Simulation summary

[HSE06+SOC] MgNb2O4 (space group Pbcm, no. 57), p-type carriers: Seebeck coefficient α for a doping density of 1e+18/cm³ at 300 K = 444 μV/K, Seebeck coefficient α for a doping density of 1e+19/cm³ at 300 K = 251 μV/K, Seebeck coefficient α for a doping density of 1e+20/cm³ at 300 K = 93 μV/K, Seebeck coefficient α for a doping density of 1e+21/cm³ at 300 K = 24 μV/K